Relaxed structures from a DFT study of the reaction SiH3* → SiH2* + H* (further dissociation; following SiH3(NiPr2) → SiH3* + NiPr2*; the grafted Si is bonded to one O of the surface) on bare anatase TiO2(101)

They can include metastable forms and reference structures, such as a clean host or a free molecule. Learned potentials proposed many of the starting structures, and made any amorphous part.

A slab (C6H17NO96SiTi48), relaxed in r2SCAN+rVV10 with the first 36 atoms held:
169
Lattice="11.3252 0 0 0 10.2475 0 0 0 30" pbc="T T F"
O 3.773 1.525 6
O 7.548 1.525 6
O 11.323 1.525 6
O 1.885 6.649 6
O 5.661 6.649 6
O 9.436 6.649 6
O 1.886 3.627 6.66
O 5.661 3.627 6.66
O 9.436 3.627 6.66
O 3.773 8.751 6.66
O 7.548 8.751 6.66
O 11.323 8.751 6.66
Ti 3.774 3.12 6.878
Ti 7.549 3.12 6.878
Ti 11.324 3.12 6.878
Ti 1.886 8.243 6.878
Ti 5.661 8.243 6.878
Ti 9.436 8.243 6.878
Ti 3.773 0.345 7.408
Ti 7.548 0.345 7.408
Ti 11.323 0.345 7.408
O 3.773 5.083 7.402
O 7.548 5.083 7.402
O 11.323 5.083 7.402
Ti 1.885 5.469 7.408
Ti 5.66 5.469 7.408
Ti 9.435 5.469 7.408
O 1.886 10.207 7.402
O 5.661 10.207 7.402
O 9.436 10.207 7.402
O 3.773 2.171 8.378
O 7.549 2.171 8.378
O 11.324 2.171 8.378
O 1.886 7.295 8.378
O 5.661 7.295 8.378
O 9.436 7.295 8.378
O 1.884 5.035 9.462
O 5.659 5.04 9.452
O 9.437 5.039 9.452
O 3.775 10.165 9.455
O 7.548 10.165 9.45
O 11.323 10.166 9.454
Ti 3.775 1.666 10.321
Ti 7.549 1.67 10.321
Ti 11.32 1.67 10.32
Ti 1.888 6.773 10.3
Ti 5.661 6.796 10.32
Ti 9.438 6.795 10.321
O 1.885 2.069 10.373
O 5.661 2.069 10.371
O 9.436 2.071 10.372
O 0.003 7.191 10.374
O 3.772 7.192 10.373
O 7.549 7.193 10.37
O 3.773 3.563 10.947
O 7.548 3.565 10.948
O 1.887 8.689 10.942
O 5.661 8.689 10.941
O 9.438 8.689 10.939
O 11.322 3.563 10.953
Ti 1.886 3.922 11.039
Ti 5.659 3.95 10.992
Ti 9.435 3.954 10.995
Ti 0.006 9.071 10.994
Ti 3.767 9.071 10.999
Ti 7.549 9.073 10.989
O 0.008 0.618 11.849
O 7.549 0.61 11.843
O 1.894 5.732 11.844
O 5.663 5.734 11.844
O 9.436 5.736 11.843
O 3.76 0.617 11.85
O 1.888 3.524 13.002
O 5.645 3.53 12.959
O 9.44 3.537 12.967
O 3.782 8.666 12.963
O 7.551 8.659 12.958
O 11.318 8.669 12.957
Ti 1.891 5.297 13.747
Ti 3.775 0.2 13.813
Ti 7.547 0.198 13.809
Ti 11.317 0.206 13.805
Ti 5.667 5.323 13.805
Ti 9.441 5.324 13.815
O 0.004 5.708 13.844
O 1.883 0.594 13.901
O 5.657 0.582 13.862
O 9.438 0.586 13.867
O 3.775 5.696 13.869
O 7.553 5.708 13.855
O 7.547 2.079 14.416
O 1.891 7.21 14.396
O 5.662 7.196 14.434
O 9.441 7.2 14.435
O 3.773 2.072 14.484
O 11.318 2.071 14.479
Ti 5.663 2.479 14.488
Ti 9.433 2.484 14.495
Ti 0.016 7.588 14.472
Ti 3.764 7.59 14.486
Ti 7.552 7.602 14.482
Ti 1.883 2.414 14.651
O 5.697 4.232 15.342
O 0.015 9.357 15.346
O 7.548 9.361 15.346
O 9.455 4.246 15.358
O 1.864 4.285 15.362
O 3.757 9.361 15.351
O 5.692 1.988 16.44
O 9.369 2.01 16.435
O 0.03 7.12 16.408
O 3.747 7.127 16.423
O 7.55 7.118 16.43
O 1.872 2.085 16.567
Ti 1.884 3.837 17.205
O 3.787 4.258 17.282
Ti 0.001 8.995 17.338
Ti 5.654 3.839 17.372
Ti 9.443 3.829 17.404
O 0.013 4.205 17.43
O 7.556 4.213 17.406
Ti 7.537 8.947 17.394
Ti 3.775 8.956 17.361
O 9.424 9.342 17.377
O 5.659 9.356 17.364
O 1.899 9.377 17.493
Ti 9.423 1.046 17.923
Ti 0.015 6.2 17.925
Ti 3.768 6.166 17.935
Ti 7.553 6.168 17.927
O 11.299 0.593 18.043
Ti 5.67 1.058 17.95
O 1.888 5.698 18.148
O 5.67 5.666 18.142
O 9.444 5.675 18.148
O 3.797 0.537 18.224
O 7.535 0.534 18.2
Ti 1.912 0.881 18.474
O 9.455 2.647 18.816
O 5.601 2.677 18.807
O 3.83 7.783 18.781
O 7.538 7.774 18.804
O 11.297 7.806 18.77
O 2.142 2.884 18.974
H 3.712 4.764 19.883
H 0.102 1.826 20.118
H 10.475 9.629 20.09
N 1.637 0.441 20.307
Si 2.711 3.722 20.273
H 2.138 7.97 20.345
H 4.283 9.397 20.324
C 0.382 1.049 20.835
C 10.521 0.077 20.927
H 1.591 4.434 20.934
H 9.591 0.652 20.985
H 4.231 0.788 21.024
H 3.396 2.824 21.224
C 3.914 10 21.151
C 1.957 8.429 21.314
C 2.397 9.896 21.296
H 0.899 8.324 21.548
H 10.578 9.722 21.836
H 2.535 7.89 22.07
H 4.372 9.614 22.064
C 0.531 1.754 22.189
H 2.159 0.081 22.271
H 1.442 2.344 22.263
H 11.005 2.426 22.319
H 0.516 1.046 23.018

A slab (C6H17NO96SiTi48), relaxed in r2SCAN+rVV10 with the first 36 atoms held:
169
Lattice="11.3252 0 0 0 10.2475 0 0 0 30" pbc="T T F"
O 3.773 1.525 6
O 7.548 1.525 6
O 11.323 1.525 6
O 1.885 6.649 6
O 5.661 6.649 6
O 9.436 6.649 6
O 1.886 3.627 6.66
O 5.661 3.627 6.66
O 9.436 3.627 6.66
O 3.773 8.751 6.66
O 7.548 8.751 6.66
O 11.323 8.751 6.66
Ti 3.774 3.12 6.878
Ti 7.549 3.12 6.878
Ti 11.324 3.12 6.878
Ti 1.886 8.243 6.878
Ti 5.661 8.243 6.878
Ti 9.436 8.243 6.878
Ti 3.773 0.345 7.408
Ti 7.548 0.345 7.408
Ti 11.323 0.345 7.408
O 3.773 5.083 7.402
O 7.548 5.083 7.402
O 11.323 5.083 7.402
Ti 1.885 5.469 7.408
Ti 5.66 5.469 7.408
Ti 9.435 5.469 7.408
O 1.886 10.207 7.402
O 5.661 10.207 7.402
O 9.436 10.207 7.402
O 3.773 2.171 8.378
O 7.549 2.171 8.378
O 11.324 2.171 8.378
O 1.886 7.295 8.378
O 5.661 7.295 8.378
O 9.436 7.295 8.378
O 1.885 5.035 9.463
O 5.659 5.04 9.451
O 9.438 5.04 9.452
O 3.774 10.165 9.455
O 7.549 10.165 9.45
O 11.323 10.165 9.454
Ti 3.775 1.666 10.321
Ti 7.549 1.67 10.32
Ti 11.321 1.669 10.321
Ti 1.887 6.773 10.301
Ti 5.661 6.796 10.32
Ti 9.439 6.796 10.321
O 1.886 2.069 10.373
O 5.661 2.068 10.371
O 9.436 2.07 10.372
O 0.002 7.191 10.374
O 3.771 7.192 10.373
O 7.549 7.193 10.37
O 3.774 3.563 10.948
O 7.548 3.565 10.946
O 1.886 8.689 10.943
O 5.66 8.688 10.94
O 9.438 8.689 10.94
O 11.323 3.563 10.952
Ti 1.886 3.923 11.04
Ti 5.66 3.95 10.991
Ti 9.436 3.952 10.992
Ti 0.006 9.073 10.994
Ti 3.766 9.071 10.998
Ti 7.549 9.073 10.989
O 0.009 0.616 11.848
O 3.762 0.616 11.85
O 7.549 0.611 11.843
O 1.891 5.733 11.845
O 5.662 5.734 11.843
O 9.437 5.735 11.842
O 1.888 3.524 13.001
O 5.649 3.529 12.958
O 9.44 3.534 12.964
O 3.781 8.665 12.963
O 7.549 8.658 12.957
O 11.317 8.668 12.96
Ti 1.889 5.293 13.75
Ti 3.776 0.198 13.811
Ti 7.548 0.197 13.809
Ti 11.319 0.202 13.811
Ti 5.665 5.321 13.805
Ti 9.44 5.324 13.811
O 0.003 5.707 13.85
O 1.885 0.589 13.9
O 5.659 0.58 13.863
O 9.438 0.585 13.862
O 3.773 5.695 13.868
O 7.552 5.706 13.855
O 7.548 2.077 14.424
O 1.888 7.209 14.4
O 5.661 7.195 14.432
O 9.44 7.198 14.433
O 3.773 2.071 14.476
O 11.32 2.071 14.47
Ti 5.662 2.478 14.487
Ti 9.435 2.481 14.489
Ti 0.015 7.591 14.474
Ti 3.763 7.587 14.485
Ti 7.551 7.599 14.48
Ti 1.884 2.41 14.649
O 5.687 4.231 15.341
O 7.557 9.359 15.346
O 9.452 4.241 15.354
O 1.864 4.279 15.364
O 0.015 9.36 15.354
O 3.757 9.359 15.352
O 5.678 1.987 16.436
O 9.399 1.999 16.431
O 0.023 7.126 16.412
O 3.747 7.123 16.42
O 7.549 7.116 16.426
O 1.871 2.071 16.561
Ti 1.884 3.807 17.205
O 3.781 4.237 17.297
Ti 5.649 3.833 17.373
Ti 9.434 3.83 17.392
O 0.009 4.192 17.43
O 7.55 4.216 17.386
Ti 7.544 8.946 17.39
Ti 0.006 8.981 17.36
Ti 3.782 8.959 17.358
O 5.664 9.347 17.356
O 9.439 9.346 17.384
O 1.894 9.384 17.491
Ti 5.664 1.055 17.946
Ti 9.42 1.052 17.93
Ti 0.018 6.179 17.913
Ti 3.762 6.163 17.931
Ti 7.549 6.165 17.921
O 11.299 0.596 18.143
O 1.886 5.687 18.132
O 5.665 5.663 18.139
O 9.442 5.672 18.138
O 3.809 0.528 18.24
O 7.539 0.53 18.19
Ti 1.881 0.85 18.528
O 5.62 2.67 18.806
O 9.411 2.656 18.807
O 3.827 7.778 18.777
O 7.543 7.772 18.799
O 11.321 7.781 18.773
O 2.095 2.86 19.002
H 3.686 4.725 19.884
H 3.492 9.486 20.133
H 10.1 10.089 20.191
N 1.698 0.27 20.328
Si 2.584 3.79 20.276
H 11.144 2.32 20.375
H 1.739 7.821 20.613
H 1.466 4.63 20.766
H 10.99 8.761 20.905
C 2.783 9.692 20.927
C 10.697 9.795 21.057
C 0.569 0.476 21.274
C 0.1 1.922 21.351
H 3.118 2.953 21.365
C 2.284 8.33 21.407
H 4.069 1.054 21.61
H 3.15 7.721 21.672
H 0.866 2.558 21.794
H 10.045 9.859 21.93
C 3.552 0.186 22.019
H 10.542 1.984 21.99
H 0.966 0.224 22.262
H 1.645 8.407 22.29
H 4.299 9.762 22.448
H 2.907 0.526 22.833

A slab (C6H17NO96SiTi48), relaxed in r2SCAN+rVV10 with the first 36 atoms held:
169
Lattice="11.3252 0 0 0 10.2475 0 0 0 30" pbc="T T F"
O 3.773 1.525 6
O 7.548 1.525 6
O 11.323 1.525 6
O 1.886 6.649 6
O 5.661 6.649 6
O 9.436 6.649 6
O 1.886 3.627 6.66
O 5.661 3.627 6.66
O 9.436 3.627 6.66
O 3.773 8.751 6.66
O 7.548 8.751 6.66
O 11.323 8.751 6.66
Ti 3.774 3.12 6.878
Ti 7.549 3.12 6.878
Ti 11.324 3.12 6.878
Ti 1.886 8.243 6.878
Ti 5.661 8.243 6.878
Ti 9.436 8.243 6.878
Ti 3.773 0.345 7.408
Ti 7.548 0.345 7.408
Ti 11.323 0.345 7.408
O 3.773 5.083 7.402
O 7.548 5.083 7.402
O 11.324 5.083 7.402
Ti 1.885 5.469 7.408
Ti 5.66 5.469 7.408
Ti 9.435 5.469 7.408
O 1.886 10.207 7.402
O 5.661 10.207 7.402
O 9.436 10.207 7.402
O 3.774 2.171 8.378
O 7.549 2.171 8.378
O 11.324 2.171 8.378
O 1.886 7.295 8.378
O 5.661 7.295 8.378
O 9.436 7.295 8.378
O 7.549 10.165 9.45
O 1.888 5.035 9.461
O 5.66 5.04 9.451
O 9.438 5.04 9.451
O 3.774 10.166 9.454
O 11.322 10.166 9.455
Ti 3.777 1.671 10.32
Ti 7.549 1.671 10.321
Ti 11.322 1.667 10.32
Ti 1.885 6.774 10.299
Ti 5.66 6.796 10.321
Ti 9.437 6.796 10.32
O 1.887 2.07 10.372
O 5.662 2.071 10.371
O 9.437 2.069 10.371
O 0 7.192 10.372
O 3.769 7.191 10.373
O 7.548 7.194 10.369
O 7.549 3.565 10.948
O 11.324 3.563 10.946
O 1.885 8.689 10.942
O 5.659 8.689 10.938
O 9.437 8.689 10.941
O 3.775 3.563 10.953
Ti 1.886 3.922 11.038
Ti 5.662 3.955 10.995
Ti 9.438 3.951 10.991
Ti 0.005 9.072 10.999
Ti 3.765 9.072 10.993
Ti 7.547 9.074 10.989
O 0.012 0.617 11.85
O 3.764 0.618 11.848
O 7.548 0.61 11.842
O 1.878 5.732 11.843
O 5.661 5.736 11.842
O 9.434 5.734 11.843
O 1.884 3.523 13.001
O 5.657 3.537 12.966
O 9.452 3.529 12.959
O 3.78 8.669 12.956
O 7.547 8.658 12.957
O 11.316 8.666 12.962
Ti 1.882 5.297 13.746
Ti 3.78 0.204 13.805
Ti 7.549 0.198 13.808
Ti 11.321 0.201 13.812
Ti 5.658 5.324 13.814
Ti 9.431 5.322 13.806
O 3.768 5.708 13.843
O 1.889 0.594 13.9
O 5.66 0.585 13.866
O 9.441 0.583 13.861
O 7.544 5.707 13.855
O 11.322 5.695 13.868
O 7.55 2.079 14.415
O 1.882 7.209 14.396
O 5.657 7.2 14.434
O 9.436 7.196 14.433
O 0 2.072 14.484
O 3.78 2.071 14.478
Ti 5.662 2.484 14.495
Ti 9.433 2.477 14.488
Ti 0.007 7.59 14.485
Ti 3.756 7.587 14.471
Ti 7.545 7.602 14.482
Ti 1.888 2.414 14.649
O 9.4 4.232 15.342
O 3.757 9.356 15.345
O 7.55 9.36 15.345
O 5.642 4.245 15.358
O 1.909 4.285 15.361
O 0.015 9.36 15.35
O 5.729 2.009 16.435
O 9.405 1.987 16.438
O 0.026 7.127 16.422
O 3.742 7.119 16.406
O 7.548 7.117 16.428
O 1.901 2.084 16.566
Ti 1.889 3.834 17.204
O 11.311 4.257 17.281
Ti 3.771 8.994 17.338
Ti 5.655 3.827 17.404
Ti 9.445 3.838 17.372
O 3.76 4.203 17.431
O 7.542 4.21 17.406
Ti 7.56 8.945 17.394
Ti 11.322 8.955 17.36
O 5.674 9.34 17.377
O 9.439 9.354 17.364
O 1.874 9.375 17.492
Ti 5.674 1.045 17.923
Ti 9.427 1.057 17.948
Ti 0.006 6.165 17.933
Ti 3.757 6.198 17.923
Ti 7.544 6.166 17.925
O 3.799 0.591 18.041
O 1.885 5.697 18.145
O 5.654 5.674 18.146
O 9.428 5.665 18.141
O 7.563 0.532 18.199
O 11.301 0.536 18.221
Ti 1.86 0.879 18.472
O 5.643 2.645 18.816
O 9.498 2.675 18.806
O 3.8 7.804 18.768
O 7.559 7.771 18.804
O 11.269 7.782 18.779
O 1.631 2.884 18.973
H 0.063 4.763 19.884
H 3.671 1.824 20.118
H 4.616 9.621 20.088
N 2.134 0.44 20.305
Si 1.063 3.72 20.274
H 10.813 9.395 20.318
H 1.636 7.97 20.35
C 3.39 1.046 20.834
C 4.576 0.071 20.923
H 2.184 4.431 20.935
H 5.507 0.645 20.973
H 10.862 0.789 21.014
C 11.179 10.001 21.144
H 0.378 2.822 21.224
C 1.811 8.432 21.319
C 1.371 9.898 21.294
H 2.868 8.329 21.559
H 4.524 9.719 21.833
H 1.23 7.894 22.073
H 10.718 9.618 22.057
C 3.245 1.748 22.189
H 1.605 0.087 22.269
H 2.339 2.345 22.264
H 4.101 2.412 22.323
H 3.252 1.037 23.017

A slab (C6H17NO96SiTi48), relaxed in r2SCAN+rVV10 with the first 36 atoms held:
169
Lattice="11.3252 0 0 0 10.2475 0 0 0 30" pbc="T T F"
O 3.773 1.525 6
O 7.548 1.525 6
O 11.323 1.525 6
O 1.885 6.649 6
O 5.661 6.649 6
O 9.436 6.649 6
O 1.886 3.627 6.66
O 5.661 3.627 6.66
O 9.436 3.627 6.66
O 3.773 8.751 6.66
O 7.548 8.751 6.66
O 11.323 8.751 6.66
Ti 3.774 3.12 6.878
Ti 7.549 3.12 6.878
Ti 11.324 3.12 6.878
Ti 1.886 8.243 6.878
Ti 5.661 8.243 6.878
Ti 9.436 8.243 6.878
Ti 3.773 0.345 7.408
Ti 7.548 0.345 7.408
Ti 11.323 0.345 7.408
O 3.773 5.083 7.402
O 7.548 5.083 7.402
O 11.323 5.083 7.402
Ti 1.885 5.469 7.408
Ti 5.66 5.469 7.408
Ti 9.435 5.469 7.408
O 1.886 10.207 7.402
O 5.661 10.207 7.402
O 9.436 10.207 7.402
O 3.773 2.171 8.378
O 7.549 2.171 8.378
O 11.324 2.171 8.378
O 1.886 7.295 8.378
O 5.661 7.295 8.378
O 9.436 7.295 8.378
O 7.548 10.165 9.449
O 1.884 5.034 9.463
O 5.659 5.04 9.452
O 9.437 5.039 9.452
O 3.774 10.165 9.456
O 11.324 10.167 9.453
Ti 3.774 1.667 10.321
Ti 7.548 1.671 10.32
Ti 11.32 1.671 10.319
Ti 1.889 6.774 10.3
Ti 5.66 6.795 10.319
Ti 9.438 6.795 10.321
O 1.885 2.07 10.373
O 5.66 2.069 10.372
O 9.435 2.071 10.372
O 0.003 7.191 10.374
O 3.772 7.192 10.373
O 7.549 7.193 10.369
O 3.773 3.563 10.948
O 7.547 3.565 10.949
O 1.887 8.689 10.941
O 5.66 8.689 10.94
O 9.438 8.689 10.938
O 11.322 3.563 10.953
Ti 1.886 3.923 11.038
Ti 5.659 3.95 10.994
Ti 9.435 3.954 10.996
Ti 0.007 9.07 10.993
Ti 3.767 9.072 11.001
Ti 7.549 9.072 10.988
O 0.008 0.619 11.848
O 7.549 0.611 11.841
O 1.895 5.731 11.845
O 5.663 5.735 11.844
O 9.436 5.737 11.842
O 3.76 0.617 11.851
O 1.886 3.523 13.004
O 5.643 3.532 12.96
O 9.441 3.537 12.968
O 3.781 8.666 12.965
O 7.549 8.659 12.954
O 11.32 8.67 12.954
Ti 1.893 5.299 13.75
Ti 3.775 0.2 13.814
Ti 7.546 0.2 13.805
Ti 11.316 0.209 13.801
Ti 5.669 5.324 13.806
Ti 9.441 5.325 13.813
O 0.006 5.709 13.844
O 1.883 0.596 13.901
O 5.656 0.583 13.864
O 9.438 0.59 13.864
O 3.775 5.698 13.87
O 7.554 5.709 13.854
O 7.545 2.081 14.412
O 1.891 7.209 14.401
O 5.662 7.198 14.434
O 9.442 7.202 14.43
O 3.772 2.073 14.485
O 11.318 2.072 14.486
Ti 5.662 2.48 14.491
Ti 9.431 2.485 14.498
Ti 0.014 7.589 14.468
Ti 3.765 7.591 14.49
Ti 7.553 7.604 14.48
Ti 1.883 2.418 14.647
O 5.696 4.234 15.343
O 0.016 9.358 15.341
O 7.556 9.361 15.34
O 1.868 4.284 15.364
O 9.457 4.251 15.357
O 3.757 9.362 15.353
O 5.688 1.991 16.44
O 9.351 2.019 16.434
O 0.024 7.125 16.407
O 3.753 7.127 16.429
O 7.552 7.118 16.428
O 1.874 2.084 16.573
Ti 1.886 3.843 17.212
O 3.787 4.261 17.29
Ti 11.321 9.004 17.329
O 5.67 9.354 17.337
Ti 5.656 3.841 17.373
Ti 9.444 3.836 17.401
O 0.013 4.213 17.426
O 7.557 4.218 17.402
Ti 7.545 8.946 17.39
Ti 3.802 8.96 17.366
O 9.424 9.342 17.372
O 1.907 9.387 17.481
Ti 9.42 1.056 17.927
Ti 0.015 6.207 17.923
Ti 3.769 6.169 17.942
Ti 7.553 6.171 17.927
O 11.284 0.611 18.001
Ti 5.674 1.06 17.953
O 1.886 5.703 18.147
O 5.671 5.667 18.146
O 9.445 5.681 18.15
O 7.535 0.529 18.205
O 3.826 0.517 18.254
Ti 1.9 0.881 18.415
O 5.61 2.68 18.807
O 9.456 2.658 18.814
O 3.85 7.784 18.79
O 7.539 7.777 18.803
O 11.306 7.819 18.766
O 2.136 2.878 18.97
H 3.683 4.764 19.898
H 2.815 9.056 20.044
H 10.371 9.772 20.069
N 1.55 0.415 20.218
H 0.162 1.922 20.29
Si 2.72 3.685 20.283
C 10.455 0.181 20.937
C 0.408 1.045 20.901
C 2.348 9.602 20.861
H 9.582 0.837 20.99
H 1.598 4.35 20.991
H 0.739 8.151 21.008
H 4.107 0.597 21.131
H 3.45 2.776 21.186
C 1.539 8.554 21.625
C 3.498 10.148 21.71
H 10.43 9.781 21.814
H 2.215 7.736 21.885
H 4.136 9.317 22.019
C 0.7 1.558 22.313
H 1.576 2.201 22.352
H 3.149 0.413 22.607
H 1.12 8.941 22.555
H 11.164 2.135 22.659
H 0.85 0.736 23.013

A slab (C6H17NO96SiTi48), relaxed in r2SCAN+rVV10 with the first 36 atoms held:
169
Lattice="11.3252 0 0 0 10.2475 0 0 0 30" pbc="T T F"
O 3.773 1.525 6
O 7.548 1.525 6
O 11.323 1.525 6
O 1.885 6.649 6
O 5.661 6.649 6
O 9.436 6.649 6
O 1.886 3.627 6.66
O 5.661 3.627 6.66
O 9.436 3.627 6.66
O 3.773 8.751 6.66
O 7.548 8.751 6.66
O 11.323 8.751 6.66
Ti 3.774 3.12 6.878
Ti 7.549 3.12 6.878
Ti 11.324 3.12 6.878
Ti 1.886 8.243 6.878
Ti 5.661 8.243 6.878
Ti 9.436 8.243 6.878
Ti 3.773 0.345 7.408
Ti 7.548 0.345 7.408
Ti 11.323 0.345 7.408
O 3.773 5.083 7.402
O 7.548 5.083 7.402
O 11.323 5.083 7.402
Ti 1.885 5.469 7.408
Ti 5.66 5.469 7.408
Ti 9.435 5.469 7.408
O 1.886 10.207 7.402
O 5.661 10.207 7.402
O 9.436 10.207 7.402
O 3.773 2.171 8.378
O 7.549 2.171 8.378
O 11.324 2.171 8.378
O 1.886 7.295 8.378
O 5.661 7.295 8.378
O 9.436 7.295 8.378
O 7.548 10.168 9.449
O 1.887 5.034 9.465
O 5.66 5.035 9.46
O 9.436 5.039 9.452
O 3.773 10.168 9.458
O 11.324 10.169 9.451
Ti 3.773 1.667 10.321
Ti 7.552 1.673 10.319
Ti 11.321 1.674 10.318
Ti 1.889 6.773 10.302
Ti 5.658 6.787 10.303
Ti 9.436 6.798 10.32
O 1.886 2.071 10.376
O 5.662 2.072 10.373
O 9.436 2.073 10.374
O 0.003 7.191 10.371
O 3.773 7.192 10.375
O 7.545 7.191 10.37
O 1.888 8.69 10.938
O 5.659 8.689 10.936
O 9.436 8.69 10.932
O 3.773 3.562 10.956
O 7.549 3.564 10.958
O 11.323 3.564 10.958
Ti 1.887 3.926 11.048
Ti 5.659 3.933 11.024
Ti 9.436 3.958 10.999
Ti 0.007 9.069 10.987
Ti 3.77 9.072 11.004
Ti 7.543 9.071 10.987
O 0.008 0.619 11.845
O 7.542 0.614 11.842
O 1.892 5.735 11.847
O 5.655 5.737 11.842
O 9.435 5.743 11.84
O 3.772 0.626 11.855
O 7.55 8.668 12.95
O 11.318 8.671 12.946
O 1.898 3.529 13.011
O 5.644 3.533 12.995
O 9.44 3.551 12.97
O 3.777 8.68 12.964
Ti 3.773 0.218 13.816
Ti 7.554 0.208 13.798
Ti 11.32 0.213 13.793
Ti 1.889 5.301 13.757
Ti 5.659 5.333 13.756
Ti 9.438 5.337 13.815
O 0.002 5.714 13.838
O 7.548 5.718 13.843
O 1.886 0.608 13.902
O 5.659 0.604 13.896
O 9.438 0.592 13.868
O 3.771 5.703 13.874
O 7.553 2.089 14.413
O 1.889 7.216 14.396
O 5.657 7.214 14.417
O 9.438 7.21 14.43
O 3.777 2.076 14.541
O 11.316 2.079 14.463
Ti 9.436 2.495 14.496
Ti 0.014 7.594 14.463
Ti 3.765 7.601 14.488
Ti 7.542 7.605 14.474
Ti 5.674 2.454 14.587
Ti 1.875 2.427 14.667
O 5.694 4.299 15.348
O 0.018 9.357 15.328
O 3.763 9.374 15.347
O 7.545 9.364 15.333
O 1.838 4.292 15.373
O 9.45 4.27 15.364
O 9.375 2.046 16.422
O 0.03 7.118 16.407
O 7.543 7.12 16.42
O 3.742 7.156 16.426
O 5.782 2.117 16.529
O 1.819 2.101 16.569
Ti 1.896 3.871 17.233
Ti 5.662 3.913 17.224
O 3.769 4.359 17.193
Ti 11.31 8.988 17.317
O 9.431 9.324 17.332
Ti 9.445 3.848 17.405
Ti 3.763 8.967 17.356
Ti 7.576 8.959 17.362
O 5.665 9.382 17.365
O 0.025 4.202 17.481
O 7.538 4.215 17.462
O 1.886 9.376 17.451
Ti 9.424 1.066 17.904
Ti 0.018 6.213 17.936
Ti 3.764 6.203 17.947
Ti 7.547 6.198 17.937
O 11.27 0.597 17.97
O 7.578 0.538 18.115
Ti 5.659 0.915 18.087
O 5.666 5.716 18.127
O 9.445 5.69 18.137
O 3.779 0.505 18.204
O 1.887 5.718 18.17
Ti 1.873 0.881 18.376
O 9.451 2.661 18.803
O 5.171 2.862 18.832
O 3.822 7.821 18.79
O 7.567 7.801 18.793
O 11.297 7.823 18.77
O 2.409 2.837 18.911
Si 3.815 3.222 19.686
H 5.816 0.754 19.773
H 3.799 4.708 19.898
H 0.285 2.054 20.065
H 2.563 8.908 20.089
N 1.537 0.434 20.174
H 10.283 10.025 20.174
C 0.476 1.246 20.785
C 2.186 9.559 20.879
C 10.457 0.515 20.963
H 9.648 1.249 20.962
H 3.872 2.548 20.991
H 4.132 0.261 21.066
H 0.392 8.353 21.15
C 1.251 8.695 21.723
C 3.405 9.995 21.693
H 10.41 10.22 21.905
H 1.802 2.505 21.966
H 1.815 7.816 22.044
C 0.883 1.933 22.088
H 3.893 9.106 22.099
H 0.087 2.615 22.394
H 3.132 0.397 22.526
H 0.91 9.209 22.623
H 1.031 1.21 22.891
